First-principles data

When an F atom (bonded to C) of intact adsorbed CH2F2 on OH-terminated m-HfO2(-111) (terminal OH: 2.3 nm⁻², bridging OH: 2.3 nm⁻²) (adsorbed at a surface density of 0.76 × 10¹⁴ per cm²) is calculated with HSE06 ΔSCF on r²SCAN+rVV10 geometries (remark: its lab check passed, but had no case like this), the core-level F 1s binding energy (from the vacuum level of the adsorbate-free surface, calibrated to one measured line) is 693.10 eV.
We ran r²SCAN ΔSCF on r²SCAN+rVV10 geometries on an F atom (bonded to 3 La of the surface; F-surface La 2.38 to 2.65 Å) of reacted hexafluorobutadiene (split into 3 × F (on La) and C4F3 (on La and O)) on pristine (0001) facet of hexagonal-phase La2O3 (adsorbed at a surface density of 0.83 × 10¹⁴ per cm²) (remark: its lab check passed, but had no case like this; other products may be lower; a little less sure, as it converged slowly) and found that its core-level F 1s binding energy (from the vacuum level of the adsorbate-free surface, calibrated to one measured line) is 688.91 eV.
We ran PBEsol ΔSCF on r²SCAN+rVV10 geometries on an F atom (bonded to 3 W of the surface) of reacted CF2 (split into CF (on W) and F (on W)) on adsorbate-free W (110) facet (adsorbed at a surface density of 0.88 × 10¹⁴ per cm²) (remark: its lab check passed, but had no case like this; other products may be lower) and found that its core-level F 1s binding energy (from the Fermi level, calibrated to one measured line) is 684.96 eV.
When an added F atom (bonded to 1 Zr at 2.08 Å and 1 Hf at 2.09 Å with an angle of 113°; 0.3 Å into the orthorhombic Hf0.5Zr0.5O2 from the interface) at an O vacancy with added 2 F (charge +2; 0.3 Å into the orthorhombic Hf0.5Zr0.5O2 from the interface) in a stack of o-phase Hf0.5Zr0.5O2(100) on an amorphous SiO2 layer is calculated with HSE06 ΔSCF (remark: atoms' shifts narrowly missed their lab check; one small model of the interface; the alloy is an ordered stand-in; the defect has rebonded away from its first site), the core-level F 1s binding energy (from the valence band maximum of orthorhombic Hf0.5Zr0.5O2, calibrated to one measured line) is 682.96 eV.
We ran PBEsol ΔSCF on r²SCAN+rVV10 geometries on an F atom (in C2F2; bonded to C; F-C 1.34 Å) of reacted hexafluorobutadiene (split into C2F3 (on N and Si), C2F2 (on N and Si) and F (on Si)) on beta-Si3N4 (0001) (clean surface) (adsorbed at a surface density of 0.67 × 10¹⁴ per cm²) (remark: its lab check passed, but had no case like this; the surface is metastable, as it has a lower form; other products may be lower) and found that its core-level F 1s binding energy (from the vacuum level of the adsorbate-free surface, calibrated to one measured line) is 692.44 eV.
When a surface F atom (bonded to 2 Al; level with the adsorbate-free surface's top heavy atom) beside reacted SiHCl3 (split into Cl2HSi (on O) and Cl (on Al)) on a-Al2O3 (7.2 F/nm²) (adsorbed at a surface density of 0.90 × 10¹⁴ per cm²) is calculated with PBEsol ΔSCF on r²SCAN+rVV10 geometries (remark: its lab check passed, but had no case like this; one small patch, and a learned potential made the glass; the surface is metastable, as it has a lower form; other products may be lower), the core-level F 1s binding energy (from the vacuum level of the adsorbate-free surface, calibrated to one measured line) is 692.47 eV.
When an F atom (in BF2; bonded to B; one of 2 alike) of reacted BF3 (split into BF2 (on Ge) and F (on Si)) on bare Si0.5Ge0.5(100) slab with surface dimers buckled in a p(2 × 2) pattern (adsorbed at a surface density of 0.82 × 10¹⁴ per cm²) is calculated with r²SCAN ΔSCF on r²SCAN+rVV10 geometries (remark: its lab check passed, but had no case like this; one random arrangement of the alloy; other products may be lower), the core-level F 1s binding energy (from the vacuum level of the adsorbate-free surface, calibrated to one measured line) is 692.10 eV.
When an added F atom (bonded to 2 Hf at 2.06 to 2.08 Å with an angle of 149°; 0.8 Å into the monoclinic HfO2 from the interface) at an O vacancy with added 2 F (charge -2; 0.2 Å into the amorphous SiO2 from the interface) in a stack of monoclinic-phase (001) HfO2 on top of a-SiO2 is calculated with r²SCAN ΔSCF on HSE06 geometries (remark: atoms' shifts narrowly missed their lab check; one small model of the interface; atoms move off their sites), the core-level F 1s binding energy (from the valence band maximum of monoclinic HfO2, calibrated to one measured line) is 682.45 eV.